Within Meep, on r²SCAN+rVV10, ordered GeTe0.5Se0.5 (Pm) is found to have a wire-grid extinction ratio at 248 nm of 21.9 dB and a wire-grid transmittance at 248 nm of 48 %. β-GaS (P63/mmc) was studied in a thermal average over PBEsol's bands (fitted to HSE06's), where its holes' conductivity mass on HSE06's bands equals 0.559 mₑ. Within DFT-r2SCAN, LiZr2Rh3 intermetallic (P-3m1) is found to have a resistivity at 300 K of a square wire 8 nm wide in r2SCAN, with any correction for spin-orbit coupling of 31.6 μΩ cm, a Drude lifetime of the electrons at 300 K in r2SCAN, with any correction for spin-orbit coupling of 26.1 fs, a phonon-limited resistivity at 77 K by Ziman's formula of 1.79 μΩ cm, a plasma energy in r2SCAN, with any correction for spin-orbit coupling of 4.24 eV, a rise of the phonon-limited resistivity with temperature at 300 K in r2SCAN, with any correction for spin-orbit coupling of 0.358 % per K and a ratio of the highest to the lowest resistivity by direction in r2SCAN, with any correction for spin-orbit coupling of 1.03. Within DFT-r2SCAN, Hf2Zn3 intermetallic (I4/mmm) is found to have a phonon-limited resistivity at 300 K of 25 μΩ cm.